PET-OMAD-S (machine-learned potential) predicts that Cd3MgSe4 (I-42m, #121) has an atomic volume of 27.6 Å³/atom.